| formula | space group | system | functional | result |
|---|---|---|---|---|
| tetragonal PdAl$_4$Si(110) slab | I4$_1$/amd | 8.4 Å film | r2SCAN | mean distance to the nearest neighbour 2.515 Å; distance between the film's outermost nuclei 6.475 Å; shortest distance between two atoms 2.462 Å |
| RhPdAs | - | (10-10) film, about 11 Å thick (on the ordered crystal's own axes), with Cu for the outermost Pd | PBEsol | mean distance to the nearest neighbour 2.436 Å; height between the outermost atoms 9.329 Å; distance from a replaced site to the nearest atom of the rest of the film 2.442 Å |
| Sc$_2$HfCu | - | (110) slab, about 9 Å thick (on the ordered crystal's own axes), with Au for the outermost Cu | PBEsol | mean distance to the nearest neighbour 2.798 Å; height between the outermost atoms 6.700 Å; distance from a replaced site to the nearest atom of the rest of the film 2.753 Å |
| orthorhombic UWC$_2$(001) slab | Pnma | 11.0 Å film | r2SCAN | mean distance to the nearest neighbour 2.135 Å; distance between the film's outermost nuclei 10.31 Å; shortest distance between two atoms 1.984 Å |
| monoclinic La$_2$CoPtO$_6$(010) slab | P2$_1$/c | 8.7 Å film | PBEsol | mean distance to the nearest neighbour 2.026 Å; distance between the film's outermost nuclei 7.835 Å; shortest distance between two atoms 1.759 Å |
| WIr | P4/mmm | (110) surface, 7.8 Å film | r2SCAN | mean distance to the nearest neighbour 2.654 Å; distance between the film's outermost nuclei 5.680 Å; shortest distance between two atoms 2.635 Å |
| trigonal PdNiIn$_3$(10-10) slab | P-3m1 | 7.7 Å film | r2SCAN | mean distance to the nearest neighbour 2.611 Å; distance between the film's outermost nuclei 6.412 Å; shortest distance between two atoms 2.475 Å |
| tetragonal K$_2$MnI$_5$(100) slab | I4mm | 4.2 Å film | HSE06 | mean distance to the nearest neighbour 2.945 Å; distance between the film's outermost nuclei 3.759 Å; shortest distance between two atoms 2.724 Å |